DFT results

Within PBE0-D3(BJ) on r2SCAN+rVV10 geometries, the reaction Ca-O + H2O → Ca-OH + H-O of one molecule with one Ca-O bond in CaMgSi2O6 (amorphous) (attack at the Ca of one CaO6 unit, on a typical 2.27 Å bond whose leaving O is linked to 1 Si and 2 Ca at 117° and 135° to it) (remark: barely checked against measurements; a learned potential made the glass; other bonds change too; probably about 0.2 eV too low, to judge by coupled cluster on molecules; the search is unsure in glasses with a metal; includes the molecule's move from another atom, where it may react more easily; the attacked bond doesn't fully break) is found to have an activation barrier (from the molecule's lowest state beside the bond) of 1.94 eV.
Within HSE06 hybrid DFT, the Co_i defect in Ge (remark: a lower state may be missing; a further charge may be stable; this method missed its lab check) is found to have a highest stable charge of 1 e and a lowest stable charge of 0.00 e.
Within transition-state theory with Eckart tunneling on PW6B95-D3(BJ)//ωB97X-D3(BJ), the gas-phase reaction Al(CH3CH(CH3)O)(CH3)2 + HOSiH2OSiH2OH → Al(OSiH2OSiH2OH)(CH3CH(CH3)O)(CH3) + CH4 (path: direct proton transfer from the second OH; second reactant: a molecular model of a pair of neighbouring silanols; surface modeled: silica) (remark: not checked against measurements; overstated, as the saddle lies below the reactants) is found to have a log10 of the rate constant in cm³ molecule⁻¹ s⁻¹ (100 °C, high-pressure limit) of -11.2, a log10 of the rate constant in cm³ molecule⁻¹ s⁻¹ (200 °C, high-pressure limit) of -12.5, a log10 of the rate constant in cm³ molecule⁻¹ s⁻¹ (300 °C, high-pressure limit) of -13.4 and a log10 of the rate constant in cm³ molecule⁻¹ s⁻¹ (400 °C, high-pressure limit) of -14.0.
An O atom (neighbours Ga at 1.91 Å (which has 5 O), Ga at 1.92 Å (5 O), Zn at 2.02 Å (5 O); 2.94 Å from the defect) at an O vacancy (charge 0; the missing O was bonded to 2 Ga and 2 Zn; nearest metals Ga at 1.5 Å, Ga at 1.7 Å, Zn at 2.5 Å, Zn at 2.6 Å and Ga at 3.3 Å) in amorphous Ga-Zn-O with Ga:Zn = 5:1 was studied in LAK on r2SCAN geometries (remark: such values missed their lab check; a learned potential made the glass), where its quadrupole coupling C_Q of ¹⁷O equals -2.14 MHz and its field-gradient asymmetry η equals 0.26.
gaseous SnCl2(NHMe2)⁻ (doublet, anion of: dichloro(dimethylamine)tin) was studied in ωB97X-D3(BJ), where its shortest Sn-Cl distance (center to ligand) equals 2.618 Å, its longest Sn-Cl distance (center to ligand) equals 3.022 Å, its Sn-N distance equals 2.360 Å, its Cl-Sn-Cl angle equals 149 degrees, its smallest Cl-Sn-N angle equals 67 degrees and its largest Cl-Sn-N angle equals 82 degrees.
Within r2SCAN meta-GGA, Ni_i–C_Si in Si (charge 0, Cs symmetry, local vibrational mode: the 3rd highest of 3 found about its light atoms) (remark: further local modes may be missing) is found to have a share of the mode's kinetic energy (on the defect's C) of 0.79, a share of the mode's kinetic energy (on a Si 2.02 Å from the defect's C) of 0.08, a share of the mode's kinetic energy (on a Si 2.00 Å from the defect's C, the highest in share of 3 such) of 0.04, a share of the mode's kinetic energy (on a Si 2.00 Å from the defect's C, the 2nd highest in share of 3 such) of 0.03, a share of the mode's kinetic energy (on a Si 2.00 Å from the defect's C, the 3rd highest in share of 3 such) of 0.03 and an angle of the motion from a ⟨111⟩ direction (for the defect's C) of 12 degrees.
Within r2SCAN with spin–orbit coupling + Boltzmann transport with a constant mean free path, D03 LaMg3 (DFT-r2SCAN optimised crystal structure) (remark: the same calculation in r2SCAN missed its lab check) is found to have an apparent carrier density from the size of the mean Hall coefficient at 295 K of 3.10 ×10²² cm⁻³ and a Hall mobility at 295 K per nm of mean free path of 1.16 cm²/(V s).
Within ωB97M-V//ωB97X-D3(BJ), the gas-phase dissociation GeH(vinyl)⁺ (rearranged) → Ge(vinyl) + H⁺ (remark: not checked against measurements) is found to have a dissociation energy at 0 K of 9.12 eV.
Within B3LYP-D4/C-PCM, the first transition state encountered when aqueous F⁻ breaks the Ge-Si bond of Ge(SiH3)3-SiH3 (a cluster representing SiGe) (3 further explicit waters, etchant at 1 mol/L, direct path with no adduct; at this point: Ge-F forms and Ge-Si breaks) is found to have a Ge-Si distance (bond to the leaving group) of 3.423 Å, a magnitude of the imaginary frequency of 137 cm-1, a Ge-F distance (forming bond) of 1.893 Å and an angle between the forming bond and the bond to the leaving group of 168 degrees.
TaHI4* + H* → TaI4* + H2* on Al-terminated Al3Ta(110) was studied in rev-vdW-DF2, where its Ta-H distance in the transition state (breaking bond) equals 2.48 Å, its H-H distance in the transition state (forming bond) equals 1.05 Å, its magnitude of the transition state's imaginary frequency (rigid slab) equals 1075 cm-1, its net Bader charge on the adsorbate in the transition state equals -2.50 e and its zero-point correction to the forward barrier equals -0.07 eV.
aqueous [Ba(C4H4O6)(H2O)7] (distorted bicapped square antiprismatic, singlet, ligand bound by 2 alcohol OH and 1 carboxyl O, protonated at coordinated alcohol O ×2; ligand, in any protonation state: L-tartrate) was studied in B3LYP-D4/C-PCM with no outer waters, where its O-H bond length of the most positive H equals 0.970 Å, its zero-point energy equals 672.4 kJ/mol and its coordination number of Ba equals 10.0.
H interstitial in 1:3:6 (In:Ga:Zn) amorphous In-Ga-Zn oxide (average for 3 sites where 1 Ga and 2 Zn surround the hydroxyl oxygen, Fermi energy at the conduction band edge, chemical potential set by ½H2) was studied in HSE06 hybrid DFT (remark: a learned potential made the glass; not checked against measurements), where its formation energy (charge +1) equals -0.27 eV.
Within r2SCAN meta-GGA, wurtzite AlN with Yb on 8.33% of the cation sites (stress-free, one quasi-random Al44Yb4N48 cell) (remark: the same calculation in r2SCAN+rVV10 missed its lab check) is found to have an optical permittivity perpendicular to c of 4.40 and an optical permittivity along c of 4.58.
Within LAK ΔSCF on r2SCAN geometries, the metal atom (of those within 4 Å) whose 1s level changes most at interstitial H (charge +1) in amorphous InGaZnO4 (remark: not checked against measurements; a learned potential made the glass; some sites include a lasting rearrangement of the glass) is found to have a scatter (1σ) of the core-level Ga 2p binding-energy shift (over 25 sites where that is Ga) of 0.23 eV and a scatter (1σ) of the core-level In 3d binding-energy shift (over 11 sites where that is In) of 0.24 eV.
Within r2SCAN-D4/SMD//B3LYP-D4 with 12 explicit outer waters, the aqueous-phase ligand exchange [La(HO2)2(H2O)5]⁺ + HO2⁻ → [La(HO2)3(H2O)3] + 2 H2O (ligand, in any protonation state: peroxide) (remark: the same calculation in ωB97M-V/SMD missed its lab check; the method's mean absolute error on like measurements is 1.9 log units) is found to have a log10 of the binding constant at 25 °C of 1.7.
Within LAK on r2SCAN geometries, an O atom (bonded to 3 Ga at 1.88 to 1.90 Å) in a-Ga2O3 (melt-quench model no. 3, without defects) (remark: such values missed their lab check; a learned potential made the glass) is found to have a quadrupole coupling C_Q of ¹⁷O of 6.03 MHz.
the reactant complex of the gas-phase ligand exchange Al(CH3)3 + AlI3 → Al(CH3)2I + Al(CH3)I2 (singlet) was studied in r2SCAN-D4//ωB97X-D3(BJ) (remark: not checked against measurements), where its enthalpy at 298 K relative to the separated reactants equals -40.6 kJ/mol.
Within r2SCAN+rVV10, F2/fluorinated α-Al2O3(0001) (15.3 bridging F nm⁻²) (not dissociated, surface concentration 0.73E14 cm-2) is found to have a net Bader charge on the adsorbate of 0.00 e and a vacuum level shift on adsorption of 0.00 eV.
Within PBEsol + a wind-force scattering model, the impurity-diffusion jump of one vanadium atom into a neighboring ruthenium vacancy in Ru in P6_3/mmc, hexagonal (d = 2.7 Å, Δ(x, y, z) = (1, 1, 0) in fractional coordinates) (remark: the same calculation in r2SCAN missed its lab check; its sign is often wrong in transition metals) is found to have an electron-wind coefficient K, the wind's effective charge times the resistivity (negative if pushed along the electron flow) (current along the jump) of 128 μΩ cm.
Au impurity in WSi2 in I4/mmm, tetragonal (chemical potentials bounded by the elemental phases or spontaneous vacancy formation, competing compounds not considered) was studied in optB86b-vdW on r2SCAN geometries (remark: the same calculation in r2SCAN missed its lab check; may not be converged with the cell's size; this route is in doubt), where its equilibrium activation energy of diffusion by W vacancies, from its most stable site (W-rich) equals 10.70 eV, its equilibrium activation energy of diffusion by Si vacancies, from its most stable site (W-rich) equals 2.26 eV, its equilibrium activation energy of diffusion by W vacancies, from its most stable site (Si-rich) equals 8.40 eV and its equilibrium activation energy of diffusion by Si vacancies, from its most stable site (Si-rich) equals 2.72 eV.
One CO molecule in Si28B6P4O75 model of BPSG with three B and two P for every 14 Si (most favorable site in one cell, center to nearest glass atom 2.86 Å before insertion, shortest contact after insertion 2.87 Å for C–O, no thermal motion) was studied in r2SCAN+rVV10 (remark: the glass is a bond-switching model), where its Bader charge of the molecule equals 0.00 e, its bond length in the molecule equals 1.138 Å, its largest displacement of an atom of the glass equals 1.05 Å, its strain energy of the glass equals 0.05 eV and its strain energy that stays once the gas is removed equals 0.04 eV.
A surface Ru atom (bonded to 6 Al and 4 Ru, and to O of the adsorbate; level with the adsorbate-free surface's top heavy atom) beside intact adsorbed Si(OEt)4 on bare RuAl(110) (coverage 1.00 per nm²) was studied in r2SCAN ΔSCF on r2SCAN+rVV10 geometries (remark: its lab check passed, but had no case like this; at best metastable, as a reacted form is lower), where its core-level Ru 3d5/2 binding-energy shift (relative to the substrate's own line) equals 0.05 eV, its initial-state part of the Ru 3d5/2 shift (relative to the substrate's own line) equals 0.14 eV and its final-state (screening) part of the Ru 3d5/2 shift (relative to the substrate's own line) equals -0.09 eV.
the process e⁻ + Rh(O2CH)3 → Rh(O2CH)2⁻ + O2CH (DEA, gas phase) was studied in ωB97M-V//ωB97X-D3(BJ) (remark: not checked against measurements), where its thermochemical threshold energy at 0 K equals 0.94 eV.
Within detailed balance with unit sticking on r2SCAN+rVV10//rev-vdW-DF2, C6H6 adsorbed on Al-terminated Al3Ti(110) (remark: the same calculation in rev-vdW-DF2 missed its lab check on binding energies) is found to have a log10 of the desorption rate constant in s⁻¹ (200 °C) of 10.2, a log10 of the desorption rate constant in s⁻¹ (300 °C) of 11.0 and a log10 of the desorption rate constant in s⁻¹ (400 °C) of 11.5.